* (110)-oriented TiRhCoAl surface (P4mm, no. 99), film 6.4 angstroms in thickness: DFT-PBEsol density of states N(E) averaged over approximately E_F ± 0.2 eV 0.533 states/eV per atom
* Mg₂ZnSi₂GeP₆ (Cm, no. 8): DFT-PBEsol formation energy referenced to the P31m phases of Mg₃Si₂GeP₆ and Zn₃Si₂GeP₆ 6.181 meV atom⁻¹
* Ta2O5 (Pmmn): vdW-DF-C09 computed band gap 2.09 eV [experiment: Ta2O5 (phase not stated): band gap 4.2 eV (300 K)]
* ordered In₀.₅Ga₀.₅S (R3m, no. 160), atomically thin sheet, number of layers: 2: PBE+D3(BJ) (remark: doubtful) ionization potential (IP) 6.32 eV
* KSbO3 (R-3): PBEsol+D3 (remark: doubtful: it includes the strain energy of another functional's geometry) E_form -1.65 eV atom⁻¹
* (11-20)-oriented ordered Mg₀.₂₅Cd₀.₇₅S₀.₅Te₀.₅ surface (R3m, no. 160), film 4.3 angstroms in thickness: DFT-PBEsol surface energy per unit area 0.26 J m-2
* Pt4NiSi5 (P3m1), Au substituting for Pt (site 2 of 4), 1 in 12: PET-OMAD-S (machine-learned potential) energy of substitution 1.12 eV
* (110)-oriented body-centered cubic W surface, film 4.5 angstroms in thickness: DFT-PBE (remark: doubtful: it includes the strain energy of another functional's geometry) surface energy per unit area 3.10 J m-2 [experiment: W (Im-3m): mean surface energy 2.8 J/m² (solid-vapor surface)]
* TiSnTe₄ (Imma, no. 74): AM05 density of states N(E) averaged over approximately E_F ± 0.4 eV 0.623 states/eV per atom
* ScZrRu₃Ni₃ (P-4m2, no. 115): MACE-MPA-0 (machine-learned potential) E_form -0.25 eV atom⁻¹
* WMoS3Se (Cm), sheet, 2 layers: DFT (LDA) conduction-band effective mass 0.40 m₀
* NaTaN2 (R-3m), (11-20) surface, 7.8 Å film: DFT-r2SCAN ionization potential (IP) 3.80 eV
* NiCu₄ (C2/m, no. 12): EAM (force field) (remark: without LO-TO splitting) highest optical phonon frequency at Γ 252 cm-1
* (100)-oriented ordered Si₀.₅Ge₀.₅ surface (Iba2, no. 45), hydrogen-terminated film, 10.2 Å thick: MACE-MPA-0 (machine-learned potential) surface energy referenced to the bulk and molecular H₂ 0.089 J m-2
* Ta₂W₄CN₅ (Cm, no. 8): rev-vdW-DF2 density of states N(E) averaged over approximately E_F ± 0.4 eV 0.399 states/eV per atom, formation energy referenced to the Amm2 phases of TaW₂N₃ and TaW₂C₃ -37.47 meV atom⁻¹
* Pb₄HfNbTi₂O₁₂ (Amm2, no. 38): SevenNet-0 (machine-learned potential) isotropic shear modulus μ (Hill approximation) 48.70 GPa, E_VRH 125.9 GPa, highest Γ-point phonon frequency of the simulation cell 766.5 cm-1, formation energy referenced to the Pmm2 phases of Pb₂HfTiO₆ and Pb₂NbTiO₆ -11.07 meV atom⁻¹